Task: estimate the DD-PBE0 on HSE06 geometries result for the Ga-N pair (GaAl–NO) in corundum (Al2O3) (charge 0, spin 1/2, about C1 symmetry, nucleus: Al with 5 O at 1.86 to 2.00 Å and 1 N at 1.89 Å, 1.89 Å from the atom with the most spin).
Answer: ²⁷Al quadrupolar coupling constant -6.13 MHz and integrated spin magnetization in the atom's Voronoi volume 0.001 electrons

Q: What does HSE06 give for the Ge-Ge pair (GeLa–GeLa) in hexagonal La2O3 (charge +1, spin 1/2, about C1 symmetry, nucleus: O with 1 Ge at 1.80 Å and 3 La at 2.52 to 2.72 Å, 1.8 Å from the atom with the most spin, mean of 2 alike) (remark: this charge is never the stable one)?
A: The integrated p spin density inside the atomic PAW sphere is 0.080 electrons.

Q: What does HSE06 ΔSCF on r²SCAN geometries give for the Ca-W pair (CaHf–WHf) in monoclinic HfO2 (space group P2_1/c, no. 14) (charge 0, atom: Ca with 7 O at 2.19 to 2.42 Å, part of the defect) (remark: such values missed their lab check, which had only other elements)?
A: The Ca 2p core-level binding energy shift relative to substitutional Ca on the Hf site in charge state -2 is 0.67 eV.

Task: estimate the HSE06 result for the Ge-Ge pair (GeSi–GeSi) in beta-Si3N4 (total magnetization (μB): 1 for q = -1, 0 for q = -2, metastable minimum for q = -2) (remark: one charge is never the lowest (negative U); such energies were too low in their lab check).
Answer: vertical optical ionization energy, electron to the conduction band, initial charge state -2 2.25 eV and vertical emission energy for radiative capture of a hole by the defect in charge state -2 3.52 eV

Task: estimate the r²SCAN+rVV10 result for the reaction Fe* + 3 F* + Sn(acac)2(g) → Fe vacancy + FeF2(acac)(g) + SnF(acac)(g) at a top Fe atom (originally bonded to 5 F) on (01-12) FeF3 at the fivefold site (1.33 nm² supercell) (remark: this method missed its lab check on which materials etch).
Answer: overall reaction energy, normalised to the number of atoms removed 3.64 eV

Task: estimate the RPBE//rev-vdW-DF2 result for *CH3CH(CH3)NCHCH3 → *CH3CH(CH3)NCCH3 + *H on Ni2Al3(10-11) (Al-terminated).
Answer: activation energy from the adsorbed reactant 0.47 eV and TS energy vs. gas-phase reactant -0.59 eV

Task: estimate the r²SCAN on HSE06 geometries result for the Ti-Zr pair (TiAl–ZrAl) in AlN (charge 0, spin 1, about Cs symmetry, nucleus: Zr with 5 N at 2.03 to 2.70 Å, part of the defect, 2.81 Å from the atom with the most spin) (remark: hardly checked against measurements for such a metal; the ground state is unsure; much of the isotropic part may be the PAW potential's error; the isotropic part is numerically unsure by about 3 MHz; the orbital term is left out, and may be large; the isotropic part lacks core polarization; in a test radical the isotropic part was over 25% off the all-electron value).
Answer: ⁹¹Zr isotropic hyperfine coupling constant 6.06 MHz

Q: What does r²SCAN with a full core hole give for an O atom (of a hydroxyl; neighbours Ga at 1.91 Å (which has 5 O), Ga at 2.08 Å (5 O), In at 2.52 Å (6 O); H at 0.978 Å; 0.98 Å from the defect) at interstitial H (charge +1; as a hydroxyl; nearest metals Ga at 2.4 Å, In at 2.4 Å, Ga at 2.6 Å, Ga at 2.6 Å and In at 2.8 Å) in amorphous In-Ga-O with In:Ga = 2:1 (broadening of 1 eV, energy axis shifted so the ZnO peak matches experiment) (remark: such values missed their lab check; a learned potential made the glass; includes a lasting rearrangement of the glass)?
A: The O K-edge onset energy (σ = 0.25 Mb) is 534.05 eV, the O K-edge XAS centroid (528–548 eV) is 539.46 eV, the O K-edge XANES peak energy (peak 1 of 2) is 536.5 eV and the hν at the 2nd of 2 O K-edge absorption maxima is 539.4 eV.

Q: What does r²SCAN+rVV10 give for Bi_4 cluster on monolayer MoSe2 (most stable flat-lying geometry) (remark: the flat form isn't level)?
A: The shortest Bi-Bi internuclear distance in the cluster is 2.93 Å, the d_min to surface Se is 3.53 Å, the total Bader charge of the cluster is 0.19 e, the net Hirshfeld spin moment of the cluster is 0.2 μ_B and the adhesion energy from a single-point free-cluster reference at the supported geometry (positive if bound) is 0.80 eV.

Task: estimate the RPBE//rev-vdW-DF2 result for MoCl4* dissociation into MoCl3* and Cl* on Si-terminated Mo3Si(110) with 17.7 preadsorbed Mo atoms per nm² (supercell area of 1.35 nm²) (remark: no saddle, as the path falls straight to the products; a reactant or product has no intact minimum).
Answer: apparent barrier along the proposed path, referenced to the gas-phase reactant -5.81 eV

Task: estimate the r²SCAN result for a P atom occupying a Be lattice site (PBe) in wurtzite BeO.
Answer: closest phosphorus–beryllium distance, charge state -5 2.08 Å and P dopant offset from the lattice site at q = -5 0.43 Å

Q: What does HSE06 ΔSCF on r²SCAN geometries give for the Sn-Zn pair (SnGa–ZnGa) in GaAs (charge 0, atom: Zn with 4 As at 2.43 to 2.45 Å, part of the defect) (remark: such values missed their lab check, which had only other elements; one k-point can split like atoms by about 0.3 eV)?
A: The Zn 2p core-level binding energy shift relative to substitutional Zn on the Ga site in charge state -1 is 0.29 eV.

Q: What does HSE06-D3(BJ)//r²SCAN+rVV10 give for the etch step HBr(g) → Br (on 1 Cu) + H (on 1 O), with the surface's Cu-Cu formed, and Cu-Cu parted (HBr splitting its H-Br bond, starting over Cu and O) on adsorbate-free Cu2O(111) (cell area 1.24 nm²) (remark: the surface is metastable, as it has a lower form)?
A: The computed E_gap (thin slab, incl. surface states, before reaction) is 2.05 eV, the vacuum-aligned HOMO level of the starting slab is -5.84 eV, the vacuum-aligned LUMO level of the starting slab is -3.79 eV and the computed HOMO–LUMO gap of the thin slab with the reaction products adsorbed, including surface states is 1.94 eV.

Task: estimate the rev-vdW-DF2//r²SCAN+rVV10 result for the reaction Zn(CH3)2(g) → ZnCH3* + CH3* (dissociative adsorption; ZnCH3 goes to the P atom and CH3 to the In atom) at two top atoms that face each other across a trough (bare In and bare P) on clean InP(110) (1.47 nm² cell) (remark: r2SCAN+rVV10 missed its lab check on barriers).
Answer: forward reaction barrier from the adsorbed state 0.13 eV, saddle-point energy relative to the separated reactants -0.50 eV, activation energy of the reverse reaction 0.16 eV and energetic span of the reaction path (largest rise from any state to a later one) 0.13 eV

Q: What does PBEsol on r²SCAN geometries give for amorphous Ni55W45 with one Ni atom replaced by Ti (mean across local environments, one per site) (remark: the same calculation in r2SCAN missed its lab check; a learned potential made the glass; only 1 site gave a value; sites were chosen for an easy hop of the host's atom)?
A: The activation energy of the vacancy hop relative to that of Ni itself (difference in barriers minus vacancy binding) is -0.71 eV.

Q: What does G0W0@ωB97X-D3(BJ)//ωB97X-D3(BJ) give for gaseous W(CO)4(PMe3) (name: tetracarbonyl(trimethylphosphine)tungsten) (remark: not checked against measurements)?
A: The binding energy of occupied level 19, counted from the highest, with levels of like energy grouped is 18.3 eV, the binding energy of occupied level 20, counted from the highest, with levels of like energy grouped is 18.7 eV, the binding energy of occupied level 21, counted from the highest, with levels of like energy grouped is 23.1 eV, the binding energy of occupied level 22, counted from the highest, with levels of like energy grouped is 24.9 eV, the binding energy of occupied level 23, counted from the highest, with levels of like energy grouped is 32.8 eV and the binding energy of occupied level 24, counted from the highest, with levels of like energy grouped is 33.8 eV.

Task: estimate the dielectric-dependent r²SCAN hybrid on r²SCAN geometries result for O substituting for C at the C core of an intrinsic (vacancy-type) Frank partial in SiC (space group P6_3mc, no. 186) (4H polytype, b = 1/4[0001], u = ⟨11-20⟩, stacking-fault plane (0001), lowest-energy core model found, linear defect density 1 per 12.3 Å) (remark: the same calculation in r2SCAN missed its lab check in Si).
Answer: Eb to the dislocation (Eb > 0 attractive), EF at midgap, q_core = +1, q_bulk = +2 2.45 eV

Q: What does ωB97M-V/SMD//B3LYP-D4 with 12 explicit outer waters give for the [Mn(C2H7NO)(OH)(H2O)3]⁺ cation in water (octahedral, sextet, ligand bound by 1 alcohol OH and 1 amine N, protonated at coordinated alcohol O; ligand, in any protonation state: ethanolamine)?
A: The total IAO charge on the outer water molecules is 0.07 e.

Q: What does r²SCAN give for an O atom (bonded to 1 In, 1 Ga and 1 Zn; 3.76 Å from the defect) at interstitial H (charge +1; as a hydroxyl; nearest metals Ga at 2.4 Å, Ga at 2.6 Å, In at 2.8 Å, In at 3.1 Å and Zn at 3.3 Å) in amorphous InGaZnO4 with a low mass density of 5.24 g cm⁻³ (remark: not checked against measurements; a learned potential made the glass; includes a lasting rearrangement of the glass; without the cell's charged background, about 0.2 eV higher per unit of positive charge; with the core hole its sign may differ)?
A: The initial-state O 1s core-level binding energy shift relative to the O average in the defect-free film is 0.07 eV and the initial-state contribution to the O 1s binding energy shift, referenced to the same atom with no defect present is 0.24 eV.

Task: estimate the RPBE on r²SCAN+rVV10 geometries result for an MFM capacitor at V = 0 (film: Pca21 ZrO2 (001), both electrodes: Mo (110)) (8 cation planes thick, bcc Mo strained to fit the film, abrupt single-domain model, polarization counted from cubic fluorite, with 1 O removed for each outermost cation at its top interface, polarized toward the top interface) (remark: not checked against measurements).
Answer: Φn(top interface) − Φn(stoichiometric top interface) -0.85 eV

Task: estimate the DD-PBE0 on HSE06 geometries result for an Ag substitutional (AgC) in cubic diamond (C) (charge -2, spin 1/2, about Cs symmetry, nucleus: C with 4 C at 1.52 to 1.55 Å, 2.32 Å from the atom with the most spin, mean of 2 alike).
Answer: A_iso(¹³C) 33.2 MHz, ¹³C anisotropic hyperfine parameter b (A∥ = a + 2b) 3.20 MHz and integrated spin magnetization in the atom's Voronoi volume 0.027 electrons

Q: What does r²SCAN-D4/SMD//B3LYP-D4 give for Zr–N bond cleavage in Zr(OH)3-NH2 (a cluster model of an oxidized zirconium nitride surface) by HCl in aqueous solution (3 additional explicit water molecules, 1 M preassociated etchant, incoming ligand binds to the metal first) (remark: this method missed its lab check; includes the metal's uptake of water; the metal may hold too few waters)?
A: The free energy of the second transition state with respect to the isolated reactants, Zr–O bond making and Zr–N bond breaking, 25 °C is -81.1 kJ mol⁻¹.

Task: estimate the ωB97X-D3(BJ) result for the TS of the protolysis SiHCl3(g) + (CH3)3CNH2(g) → SiHCl2NHC(CH3)3(g) + HCl(g) (reaction path with spin multiplicity 1).
Answer: r_H–Cl (forming bond) 1.80 Å and H–Cl Mayer bond order (forming bond) 0.37

Task: estimate the RPBE on r²SCAN geometries result for Sb in solid solution in Ti5Si3 (space group P6_3/mcm, no. 193) (Δμi ≤ 0 and vacancy E_f ≥ 0 as the only bounds on the rich limits, no limits from other compounds) (remark: not checked against measurements).
Answer: equilibrium activation energy for diffusion by the interstitial mechanism, relative to its most stable site (Ti-rich limit) 4.53 eV and equilibrium activation energy for diffusion by the interstitial mechanism, relative to its most stable site (Si-rich limit) 2.91 eV